First-principles data

When an F atom (bonded to Ta; F-Ta 1.88 Å; one of 4 alike) of intact adsorbed TaF5 on adsorbate-free Cu(111) (1.14 nm⁻² coverage) is calculated with r2SCAN+rVV10, the height above the adsorbate-free surface's top heavy atom is 2.7 Å. We ran r2SCAN+rVV10 on a C atom (in C4CoO4; bonded to O and Co; C-O 1.14 Å, C-Co 1.79 Å; one of 2 alike) of reacted Co2(CO)8 (split into 2 × C4CoO4 (on Co and Si)) on bare CoSi₂(111) slab whose topmost trilayer is Si–Co–Si (0.91 nm⁻² coverage) (remark: other products may be lower) and found that its height above the adsorbate-free surface's top heavy atom is 3.0 Å. When an O atom (bonded to C, and to Hf of the surface; O-C 1.28 Å, O-surface Hf 2.22 Å) of intact adsorbed Mo(CO)6 on hydroxylated m-HfO₂(1̄11) with terminal and bridging OH coverages of 2.3 and 2.3 nm⁻² (0.76 nm⁻² coverage) is calculated with r2SCAN+rVV10 (remark: a bond of the surface opens), the height above the adsorbate-free surface's top heavy atom is 0.6 Å. When a Cl atom (in Cl4H2NSi2; bonded to Si; Cl-Si 2.05 Å; one of 3 alike) of the adsorbed product of the step N-Si(SiCl3)Cl2* + NH3 → N-Si(SiCl3)Cl(NH2)* + HCl (earlier: Si2Cl6 binds at N-H and loses Cl as HCl; SiCl3 = trichlorosilyl) on β-Si₃N₄(0001) termination carrying 6.0 NH₂ + 6.0 NH per nm² (0.67 nm⁻² coverage) is calculated with r2SCAN+rVV10 (remark: the product may have lower forms), the height above the adsorbate-free surface's top heavy atom is 2.4 Å. We ran r2SCAN+rVV10 on a Cl atom (bonded to Si; Cl-Si 2.18 Å) of intact adsorbed SiH2Cl2 on Si(100)-(2×1), with one NH2 and one H on each dimer, and every NH2 on the same side of the row (coverage 0.85 per nm²) (remark: at best metastable, as a reacted form is lower) and found that its height above the adsorbate-free surface's top heavy atom is 1.6 Å. We ran r2SCAN+rVV10 on a Cl atom (in Cl3Hf; bonded to Hf; Cl-Hf 2.30 Å) of reacted HfCl4 (split into Cl3Hf (on Al and O) and Cl (on Al)) on bare, unpassivated amorphous Al₂O₃ (0.90 nm⁻² coverage) (remark: one small patch, and a learned potential made the glass; other products may be lower) and found that its height above the adsorbate-free surface's top heavy atom is 3.0 Å. We ran r2SCAN+rVV10 on an F atom (bonded to W, and to Ti of the surface; F-W 2.12 Å, F-surface Ti 2.05 Å; one of 2 alike) of intact adsorbed WF6 on bare C54-phase TiSi₂(001) (0.64 nm⁻² coverage) (remark: the thin slab distorts; the surface is metastable, as it has a lower form; at best metastable, as a reacted form is lower) and found that its height above the adsorbate-free surface's top heavy atom is 1.9 Å. We ran r2SCAN+rVV10 on an N atom (bonded to 2 C and Ti, and to Mg of the surface; N-C 1.46 Å, N-Ti 1.96 Å, N-surface Mg 2.36 Å) of intact adsorbed Ti(NMe2)4 on clean MgO(100) (0.71 nm⁻² coverage) and found that its height above the adsorbate-free surface's top heavy atom is 2.4 Å. When an F atom (bonded to W; F-W 1.85 Å) of intact adsorbed WF6 on clean NiAl(110) (1.08 nm⁻² coverage) is calculated with r2SCAN+rVV10 (remark: partly dissociated, with a bond stretched by over 18%; may be in another magnetic state; at best metastable, as a reacted form is lower), the height above the adsorbate-free surface's top heavy atom is 2.7 Å. When an O atom (in C8H10O2Ru; bonded to C, and to Ti of the surface; O-C 1.20 Å, O-surface Ti 2.22 Å) of the adsorbed product of the step Ru(dmbd)(CO)3 → Ru(dmbd)(CO)2* + CO* (dmbd = 2,3-dimethylbutadiene) on bare TiN(100) (coverage 0.86 per nm²) is calculated with r2SCAN+rVV10 (remark: the product may have lower forms), the height above the adsorbate-free surface's top heavy atom is 2.2 Å. We ran r2SCAN+rVV10 on an N atom (in C11H24N3Zr; bonded to 2 C and Zr; N-C 1.44 Å, N-Zr 2.08 Å) of reacted ZrCp(NMe2)3 (turned into C11H24N3Zr (with H from the slab, on O)) on amorphous SiO₂ with 4.1 OH groups/nm² (0.69 nm⁻² coverage) (remark: one small patch, and a learned potential made the glass; the surface is metastable, as it has a lower form; other products may be lower) and found that its height above the adsorbate-free surface's top heavy atom is 2.1 Å. When a Cl atom (bonded to Ta; Cl-Ta 2.28 Å; one of 2 alike) of intact adsorbed TaCl5 on Ir(111), with a quarter layer of O in fcc hollows (2×2) (coverage 0.98 per nm²) is calculated with r2SCAN+rVV10 (remark: at best metastable, as a reacted form is lower; a bond of the surface opens), the height above the adsorbate-free surface's top heavy atom is 3.2 Å.